First-principles data

the gas-phase dissociative ionization e⁻ + CF3CH2CHF2 → CHF2CH2 + CF3⁺ + 2 e⁻, parent molecule: 1,1,1,3,3-pentafluoropropane / ωB97M-V//ωB97X-D3(BJ) / thermochemical threshold energy at 0 K: 13.22 eV
free-electron capture by gas-phase C2F6 with loss of neutral CF3 to form CF3⁻, parent molecule: hexafluoroethane / ωB97M-V//ωB97X-D3(BJ) (remark: not checked against measurements) / thermochemical threshold energy at 0 K: 2.39 eV
dissociative attachment process e + (SiH3)2O → H⁻ + SiH2(OSiH3) in the gas phase / r²SCAN-D4//ωB97X-D3(BJ) (remark: not checked against measurements) / thermochemical threshold energy at 0 K: 3.07 eV
gas-phase dissociative ionization e⁻ + GaMe3(NH3) → GaMe3 + NH3⁺ + 2 e⁻ / PBE0-D3(BJ)//ωB97X-D3(BJ) (remark: not checked against measurements) / thermochemical threshold energy at 0 K: 10.68 eV
gas-phase dissociative electron attachment e⁻ + Zr(MeCp)Me(OMe) → Zr(MeCp)(OMe)⁻ + CH3 / ωB97M-V//ωB97X-D3(BJ) (remark: not checked against measurements; a ground state's spin is unsure) / thermochemical threshold energy at 0 K: 2.68 eV
the gas-phase dissociative electron attachment e⁻ + CrO2HEt → CrO2H + C2H5⁻ / CCSD(T)//ωB97X-D3(BJ) (remark: not checked against measurements; some of this molecule's thresholds have a large triples correction) / thermochemical threshold energy at 0 K: 2.99 eV
gas-phase dissociative ionization e⁻ + HfCp2F → HfCp2 + F⁺ + 2 e⁻ / B2GP-PLYP-D3(BJ)//ωB97X-D3(BJ) (remark: not checked against measurements; a ground state's spin is unsure) / thermochemical threshold energy at 0 K: 24.22 eV
gas-phase dissociative electron attachment e⁻ + AlH2(iBu) → AlH2⁻ + iBu / PBE0-D3(BJ)//ωB97X-D3(BJ) (remark: not checked against measurements) / thermochemical threshold energy at 0 K: 2.15 eV
SiH3CHSiH3⁻ formation by electron attachment to gas-phase CH2(SiH3)2 with loss of a neutral hydrogen atom, parent molecule: 1,3-disilapropane / CCSD(T)//ωB97X-D3(BJ) (remark: not checked against measurements) / thermochemical threshold energy at 0 K: 2.35 eV
GaHBr⁻ formation by electron attachment to gas-phase GaHBr2 with loss of a neutral bromine atom / ωB97M-V//ωB97X-D3(BJ) (remark: not checked against measurements) / thermochemical threshold energy at 0 K: 1.55 eV
dissociative attachment process e + MoF3Cl → F⁻ + MoF2Cl in the gas phase / ωB97M-V//ωB97X-D3(BJ) (remark: not checked against measurements) / thermochemical threshold energy at 0 K: 1.20 eV
reaction SnH(CF3)(g) + e⁻ → SnH⁺(g) + CF3(g) + 2e⁻ / CCSD(T)//ωB97X-D3(BJ) (remark: not checked against measurements) / thermochemical threshold energy at 0 K: 9.68 eV
the gas-phase dissociative ionization e⁻ + CuCp(py) → CuCp⁺ + pyridine + 2 e⁻, py: pyridine / B2GP-PLYP-D3(BJ)//ωB97X-D3(BJ) (remark: not checked against measurements) / thermochemical threshold energy at 0 K: 9.32 eV
Br-atom loss on electron ionization of gaseous ZrCl2Br (products: ZrCl2⁺ + Br + 2 e⁻) / ωB97M-V//ωB97X-D3(BJ) (remark: not checked against measurements) / thermochemical threshold energy at 0 K: 11.72 eV
gas-phase dissociative ionization e⁻ + CuCp(OH2) → CuCp + H2O⁺ + 2 e⁻ / B2GP-PLYP-D3(BJ)//ωB97X-D3(BJ) (remark: not checked against measurements) / thermochemical threshold energy at 0 K: 13.35 eV
gas-phase dipolar dissociation e⁻ + TiF4(NH3) → TiF4⁻ + NH3⁺ + e⁻ / B2GP-PLYP-D3(BJ)//ωB97X-D3(BJ) (remark: not checked against measurements) / thermochemical threshold energy at 0 K: 9.19 eV
gas-phase ion-pair formation e⁻ + GeMe3(OCH2CF3) → GeMe2(OCH2CF3)⁺ + CH3⁻ + e⁻ / PBE0-D3(BJ)//ωB97X-D3(BJ) (remark: not checked against measurements) / thermochemical threshold energy at 0 K: 9.86 eV
electron-induced cleavage of a free Co(CO)2(NO)(OH2) molecule into neutral Co(CO)2(OH2), the NO⁺ fragment ion and 2 outgoing electrons / PBE0-D3(BJ)//ωB97X-D3(BJ) (remark: not checked against measurements) / thermochemical threshold energy at 0 K: 11.49 eV
AsH⁻ + CF3 channel of dissociative attachment to AsH(CF3) in the gas phase / CCSD(T)//ωB97X-D3(BJ) (remark: not checked against measurements) / thermochemical threshold energy at 0 K: 1.44 eV
the gas-phase dissociative ionization e⁻ + Ti(OMe)2 → Ti(OMe)⁺ + OCH3 + 2 e⁻ / r²SCAN-D4//ωB97X-D3(BJ) (remark: not checked against measurements) / thermochemical threshold energy at 0 K: 10.87 eV
gas-phase dissociative ionization e⁻ + Zn(acac)2 → Zn(acac) + acac⁺ (rearranged) + 2 e⁻, acac: acetylacetonato / ωB97M-V//ωB97X-D3(BJ) (remark: not checked against measurements) / thermochemical threshold energy at 0 K: 12.56 eV
gas-phase dissociative electron attachment e⁻ + BCl3(NHMe2) → BCl2(NHMe2)⁻ (as loosely held pieces) + Cl / PBE0-D3(BJ)//ωB97X-D3(BJ) (remark: not checked against measurements) / thermochemical threshold energy at 0 K: 4.77 eV
gas-phase dissociative electron attachment e⁻ + SiMe2(NMe2)2 → SiMe2(NMe2)⁻ + NMe2 / r²SCAN-D4//ωB97X-D3(BJ) (remark: not checked against measurements) / thermochemical threshold energy at 0 K: 3.06 eV
reaction Co(CO)3(NO)(g) + e⁻ → Co(CO)3(g) + NO⁻(g) / B2GP-PLYP-D3(BJ)//ωB97X-D3(BJ) (remark: not checked against measurements; spin-contaminated) / thermochemical threshold energy at 0 K: 1.79 eV
Cl-atom loss on electron ionization of gaseous GeCl3(NiPr2) (products: GeCl2(NiPr2)⁺ + Cl + 2 e⁻) / r²SCAN-D4//ωB97X-D3(BJ) (remark: not checked against measurements) / thermochemical threshold energy at 0 K: 10.79 eV
the gas-phase dissociative electron attachment e⁻ + WF2(NH2) → WF(NH2) + F⁻ / r²SCAN-D4//ωB97X-D3(BJ) (remark: not checked against measurements; a ground state's spin is unsure) / thermochemical threshold energy at 0 K: 2.87 eV
the gas-phase dissociative electron attachment e⁻ + NbEtF4 → NbF4⁻ + C2H5 / ωB97M-V//ωB97X-D3(BJ) (remark: not checked against measurements) / thermochemical threshold energy at 0 K: 0.50 eV
gas-phase ion-pair dissociation e⁻ + C2F3Cl → CF2CCl⁺ + F⁻ + e⁻, parent molecule: chlorotrifluoroethylene / PBE0-D3(BJ)//ωB97X-D3(BJ) (remark: not checked against measurements; a ground state's spin is unsure) / thermochemical threshold energy at 0 K: 11.19 eV
reaction MoO2(OH)(g) + e⁻ → MoO2⁺(g) + OH(g) + 2e⁻ / CCSD(T)//ωB97X-D3(BJ) (remark: not checked against measurements; some of this molecule's thresholds have a large triples correction) / thermochemical threshold energy at 0 K: 13.40 eV
the gas-phase dissociative ionization e⁻ + SnO(OH)2 → Sn(OH)2⁺ + O + 2 e⁻ / ωB97M-V//ωB97X-D3(BJ) (remark: not checked against measurements) / thermochemical threshold energy at 0 K: 11.77 eV
the gas-phase dissociative electron attachment e⁻ + BH(OEt) → BH⁻ + OEt / PBE0-D3(BJ)//ωB97X-D3(BJ) (remark: not checked against measurements; a structure keeps a stray imaginary mode) / thermochemical threshold energy at 0 K: 4.87 eV
gas-phase dissociative ionization e⁻ + AlMe → Al + CH3⁺ + 2 e⁻ / PBE0-D3(BJ)//ωB97X-D3(BJ) (remark: not checked against measurements) / thermochemical threshold energy at 0 K: 12.93 eV